Calculated properties

La₂ScAlO₆ (P4/mmm, tetragonal), at 5 GPa; SevenNet-l3i5 (machine-learned potential); volume 12 Å³/atom